vdW-DF-cx predicts that In2CF2 in R-3m has a calculated bandgap energy of 0.00 eV. rev-vdW-DF2 predicts that monoclinic ordered Sn$_{0.5}$Ge$_{0.5}$Bi$_{2}$Te$_{4}$ in No. 8 (+1.5% axial strain in the [010] direction) has a calculated bandgap energy of 0.21 eV. DFT (r2SCAN) predicts that hexagonal SrTa$_{4}$O$_{11}$ in No. 182 (P = 12 GPa) has a calculated bandgap energy of 4.25 eV. HSE03 gives triclinic MgY$_{2}$Zn$_{2}$Cd$_{2}$ in No. 1 a calculated bandgap energy of 0.00 eV. HLE16 predicts that orthorhombic C$_{5}$H$_{5}$BrClN in No. 29 has a calculated bandgap energy of 2.63 eV. hybrid DFT (HSE06) gives rhombohedral Mg$_{2}$Pb$_{3}$SSe$_{4}$ in No. 160 a calculated bandgap energy of 1.25 eV. hybrid DFT (HSE06) gives cubic Cr$_{3}$Au in No. 223 (in the V$_{3}$Au lattice) a calculated bandgap energy of 0.00 eV. BEEF-vdW gives orthorhombic WTe$_{3}$ in No. 63 (+5.4% shear deformation between [001] and [100]) a calculated bandgap energy of 0.00 eV.